{"formula": "InSe", "case": "two-dimensional crystal, biaxial in-plane strain ε = +3%", "xc": "PET-MAD-S 1.6 (machine-learned potential)", "E_strained − E_unstrained [meV per atom]": 12.64, "average in-plane stress (tensile positive) [N/m]": 1.796}
{"formula": "Ti3SnO8", "sg": "No. 12", "case": "(001) biaxial strain, ε = +1.2%", "xc": "rigid-ion Morse (force field)", "E_strained − E_unstrained [meV per atom]": 3.670, "mean in-plane stress σ∥ (positive = tensile) [GPa]": 4.457}
{"formula": "B20 CoSi", "case": "uniaxial [001] strain of +2%", "xc": "DFT (PBE)", "E_strained − E_unstrained [meV per atom]": 3.532, "σ (uniaxial, tension positive) [GPa]": 5.171}
{"formula": "K2BrI", "sg": "P4/mmm", "case": "+2.25% shear strain between [100] and [001]", "xc": "DFT (LDA)", "E_strained − E_unstrained [meV per atom]": 0.341, "shear component of the stress tensor [GPa]": 0.152}
{"formula": "8H-ZnS", "case": "uniaxial [0001] strain of +2%", "xc": "DFT (r2SCAN)", "E_strained − E_unstrained [meV per atom]": 2.935, "σ (uniaxial, tension positive) [GPa]": 2.575}
{"formula": "zinc-blende ZnO", "case": "(111) biaxial strain, ε = +2%", "xc": "DFT (PBE)", "E_strained − E_unstrained [meV per atom]": 5.977, "mean in-plane stress σ∥ (positive = tensile) [GPa]": 4.566}
{"formula": "GeSi2N4", "sg": "No. 9", "case": "uniaxial [010] strain of -1.6%", "xc": "PET-MAD-S 1.6+D3(BJ) (machine-learned potential)", "E_strained − E_unstrained [meV per atom]": 3.020, "σ (uniaxial, tension positive) [GPa]": -5.953}
{"formula": "cubic Sr2ZnMoO6", "case": "+2% strain along [001], no Poisson relaxation", "xc": "DFT (LDA)", "E_strained − E_unstrained [meV per atom]": 3.282, "σ (uniaxial, tension positive) [GPa]": 4.541}
{"formula": "rhombohedral KNbO3", "sg": "R3m", "case": "+1% biaxial strain in the (0001) plane", "xc": "DFT (PBEsol)", "E_strained − E_unstrained [meV per atom]": 2.455, "mean in-plane stress σ∥ (positive = tensile) [GPa]": 2.949}
{"formula": "Zn4S2SeTe", "sg": "No. 25", "case": "(010) biaxial strain, ε = -1%", "xc": "TPSS", "E_strained − E_unstrained [meV per atom]": 3.641, "mean in-plane stress σ∥ (positive = tensile) [GPa]": -1.171}
{"formula": "Hf3N2O3", "sg": "No. 63", "case": "uniaxial [100] strain of -0.75%", "xc": "PET-MAD-S 1.6 (machine-learned potential)", "E_strained − E_unstrained [meV per atom]": 0.596, "σ (uniaxial, tension positive) [GPa]": -1.741}
{"formula": "ordered In0.5Al0.5N", "sg": "No. 8", "case": "-2.25% strain along [010], no Poisson relaxation", "xc": "DFT (PBEsol)", "E_strained − E_unstrained [meV per atom]": 6.009, "σ (uniaxial, tension positive) [GPa]": -6.572}